Computed values

At the TASK level, oxygen-vacancy–nitrogen complex near the interface of an amorphous HfO2 film on amorphous In3GaZn2O8 (0.1 Å into the amorphous HfO2 from interface 1) (remark: one site in one model; shallow levels aren't counted; includes a wider rearrangement of the stack) shows a stable charge state at the VBM of amorphous In3GaZn2O8 of 4 e and a stable charge state with the Fermi level at the conduction band minimum of a-In3GaZn2O8 of -1 e. According to HISS, an In vacancy with added 3 H near the interface of amorphous Al2O3 on amorphous In3GaZn2O8 (2.3 Å into the amorphous In3GaZn2O8 from interface 1) (remark: one site in one model; shallow levels aren't counted) has a stable charge state at the VBM of amorphous In3GaZn2O8 of 4 e and a stable charge state with the Fermi level at the conduction band minimum of a-In3GaZn2O8 of 0.00 e.